Simulation summary

Calculations on a Ga dopant on an Al site (Ga_Al) in Hf2PtAl2 (P4/mbm) (1-in-16 replacement) with optB88-vdW (remark: doubtful: it includes the strain energy of another functional's geometry) yield a substitutional energy of 0.1 eV.
With HISS, we obtain for the (11-20) surface of beta-Nb2C (P-31m) (8.1 Å film) (remark: doubtful: it includes the strain energy of another functional's geometry) a surface formation energy of 3.7 J m⁻².
With r2SCAN+SOC, we obtain for a Ga dopant on a Hf site (Ga_Hf) in hafnium disilicide (C2/c) (1-in-10 replacement) (remark: doubtful: it includes the strain energy of another functional's geometry) a substitutional energy of 4.3 eV.
Calculations on LaCO (C2/m) with HSE06@PBE yield a calculated bandgap energy of 4.7 eV.
With TASK, we obtain for a sheet of Te2Se (R3m) (4 layers) (remark: doubtful) a work function Φ of 5.8 eV.
Calculations on the (110) surface of CrIrAl2 (Fm-3m) (4.2 Å film) with r2SCAN meta-GGA yield a net magnetic moment μ of 1.1 μB/atom.
Calculations on a Rh dopant on a Ti site (Rh_Ti) in ramsdellite titanium dioxide (1-in-8 replacement) with TM yield a M_tot per cell of 0.998 Bohr magnetons and a highest spin magnetic moment among all atomic sites of 0.595 Bohr magnetons.
With r2SCAN meta-GGA, we obtain for a neutral vacant In site (Va_In) in Rb2TlInO4 (P2/m) (32-atom cell, chemical potentials of the pure elements) an E_f of 9.0 eV.
With DFT (PBEsol), we obtain for FeSi-type PtAl a mean atomic volume of 14 Å3/atom.
Calculations on a neutral La-on-Ga antisite (La_Ga) (next to 7 Ga, 1 La and 6 Zn) in LaZn5Ga7 (C2) (26-atom host supercell) with DFT-LDA yield a DOS within ~0.4 eV of E_F of 0.392 states/eV per atom.
Calculations on a P dopant on an O site (P_O) (site 4 of 8) in ordered Hf0.75Ti0.25O2 (Pm) (1-in-32 replacement) with r2SCAN+D3(BJ) yield a M_tot per cell of 1 Bohr magnetons and a highest spin magnetic moment among all atomic sites of 0.350 Bohr magnetons.
With r2SCAN meta-GGA, we obtain for a neutral Ni-on-Fe antisite (Ni_Fe) in La2FeNiGe4 (Amm2) (32-atom host supercell) a DOS within ~0.4 eV of E_F of 0.477 states/eV per atom, a spin polarization around the Fermi energy of -15.23 %, a M_tot per cell of 7.642 Bohr magnetons and a highest spin magnetic moment among all atomic sites of 2.640 Bohr magnetons.
With HSE06 hybrid DFT, we obtain for a neutral Te-on-Sn antisite (Te_Sn) in SnSTe (I41md) (24-atom host supercell) a DOS within ~0.4 eV of E_F of 0.178 states/eV per atom.
With OFR2, we obtain for a neutral vacant Ca site (Va_Ca) in CaCoNiSi2 (I-4m2) (25-atom cell, chemical potentials of the pure elements) (remark: doubtful: it includes the strain energy of another functional's geometry) an E_f of 3.4 eV.
Calculations on Sc2Cr2CSi2 (C2/m) with r2SCAN-L (remark: doubtful: it includes the strain energy of another functional's geometry) yield a formation energy from the elements of -0.6 eV/atom.
Calculations on ordered Ba0.75Sr0.25Po (Pm-3m) with DFT (PBEsol) yield a longitudinal wave speed c_L in a polycrystal of 2.824 km/s, a transverse wave speed c_T in a polycrystalline solid of 1.598 km/s and a Debye temperature from elastic constants of 151.0 K.
Calculations on the Ti3TaIn2C2(11-20) surface (P3m1) (4.7 Å thin film) with DFT (PBEsol) yield a calculated bandgap energy of 0.0 eV.
Calculations on a Ti dopant on a Ga site (Ti_Ga) in chalcopyrite copper gallium sulfide (25% Ti doping) with HSE06 hybrid DFT yield a calculated largest eigenvalue gap in the neighborhood of the Fermi level of 1.585 eV, a calculated gap between the highest occupied and lowest unoccupied levels of 1.585 eV, a M_tot per cell of 1 Bohr magnetons and a highest spin magnetic moment among all atomic sites of 0.830 Bohr magnetons. As measured, undoped CuGaS2 (chalcopyrite, I-42d) has a band gap of 2.4 eV (direct).
With OFR2, we obtain for an Au dopant on a vanadium site (Au_V) in D022 vanadium trialuminide (11.1% Au doping) a DOS within ~0.4 eV of E_F of 0.310 states/eV per atom.
With DFT-LDA, we obtain for the EuTl3(111) surface (Pm-3m) (8.2 Å thin film) (remark: doubtful) a DOS within ~0.2 eV of E_F of 1.160 states/eV per atom.
With HSE06 hybrid DFT, we obtain for a F dopant on an O site (F_O) (site 1 of 2) in La6CN2O3 (C2/m) (11.1% F doping) a DOS within ~0.4 eV of E_F of 0.219 states/eV per atom.
Calculations on Ca3Pd2Ga3Ge (P-62m) with r2SCAN+SOC (remark: doubtful) yield a DOS within ~0.2 eV of E_F of 0.340 states/eV per atom.
Calculations on the MgZr2N3(001) surface (Pnma) (14.3 Å thin film) with DFT (PBEsol) yield a work function Φ of 2.7 eV.
With DFT (PBEsol), we obtain for neutral O at an interstitial site (O_i) in La7Bi2SbN2 (I4/mmm) (24-atom cell, chemical potentials of the pure elements) an E_f of -4.0 eV.
With mBEEF, we obtain for LaPt4Al3 (C2/m) a DOS within ~0.4 eV of E_F of 0.285 states/eV per atom.
Calculations on the SrCrNiP2(100) surface (I-4m2) (11.4 Å thin film) with DFT (PBEsol) yield a work function Φ of 3.9 eV.
Calculations on a neutral P-on-As antisite (P_As) (next to 2 Nb and 4 Ta) in ordered Ta0.5Nb0.5As0.5P0.5 (P1) (24-atom cell, chemical potentials of the pure elements) with r2SCAN meta-GGA yield an E_f of -0.7 eV.
With DFT (PBEsol), we obtain for the Au5Ag2(001) surface (C2/c) (11.2 Å thin film) a work function Φ of 4.8 eV.
With MACE-MPA-0 (machine-learned potential), we obtain for the (010) surface of NbRhNi (Amm2) (7.2 Å film) a surface formation energy of 2.2 J m⁻².
With r2SCAN meta-GGA, we obtain for a (010) film of Ca2Pt2Cd (around 9 angstroms thick, outermost platinum swapped out for gold) a work function Φ of 3.9 eV.
Calculations on a neutral vacant Hg site (Va_Hg) in EuHg (Pm-3m) (32-atom supercell, Hg-rich conditions) with MACE-MPA-0 (machine-learned potential) yield an E_f of 1.4 eV.
Calculations on the (100) surface of Cd5Se4Te (I-4) (9.7 Å film) with DFT-LDA yield an ionisation energy of 5.7 eV.